Calculated properties

Crystal & Symmetry & Case & Functional & Remark & Result \\
\hline
tetragonal BaCrS$_2$ & P4/nmm, no. 129 & up-down-up-down spin configuration & mBEEF & - & net magnetization 0.00 μ_B/atom \\
D022 VPt$_3$ & - & non-spin-polarized & WC & doubtful: it includes the strain energy of another functional's geometry & energy difference E − E$_{FM}$ (reference initialized as FM) 6.85 meV per V atom \\
tetragonal AgInGa$_5$ & P4/mmm, no. 123 & under biaxial strain of +2.4% in the (110) plane & HSEsol+SOC & - & V/N 19.9 Å^3/atom \\
V6ON5 & I4/mmm & on the lattice of Nb6ON5 & PBEsol+SOC & - & D(E) averaged from about 0.4 eV below to about 0.4 eV above E$_F$ 0.900 states/eV per atom; largest on-site spin moment 0.431 μB; max. abs. orbital moment on a single atom 0.006 μB \\
rhombohedral MgTi$_2$TaO$_6$ & R3, no. 146 & under biaxial strain of +0.8% in the (0001) plane & PET-OMat-S (machine-learned potential) & - & V/N 11.0 Å^3/atom \\
tetragonal Pt$_5$AgP & P4/mmm, no. 123 & - & PET-OMat-S (machine-learned potential) & - & bulk modulus B 194 GPa \\
orthorhombic Pd$_5$Bi & Cmme, no. 67 & - & DFT (r2SCAN) & - & cell parameter a 5.732 Å; b lattice parameter 7.895 Å; c-axis length 8.686 Å; density ρ 12.52 g/cm³; average nearest-neighbour interatomic distance 2.805 Å; d$_{min}$(Pd–first shell) 2.786 Å \\
monoclinic Sr$_2$BiAsO$_2$Te$_3$ & Cm, no. 8 & - & DFT (r2SCAN) & - & computed E$_g$ 0.89 eV \\
orthorhombic Al$_3$B$_4$N$_5$As$_2$ & Imm2, no. 44 & - & r2SCAN+rVV10 & - & D(E) averaged from about 0.4 eV below to about 0.4 eV above E$_F$ 0.109 states/eV per atom \\
tetragonal Sb$_4$GaAs$_5$ & I-4, no. 82 & - & DFT-LDA & doubtful: it includes the strain energy of another functional's geometry & ΔH$_f$ 0.16 eV atom⁻¹ \\
monoclinic HfSn$_2$S$_6$ & C2/m, no. 12 & - & r2SCAN+D3(BJ) & - & V/N 22.9 Å^3/atom \\
orthorhombic ordered Sr$_{0.5}$Ca$_{0.5}$NbO$_3$ & Pmn2$_1$, no. 31 & uniaxial [010] strain of +2.25% & DFT (PBEsol) & - & computed E$_g$ 0.00 eV \\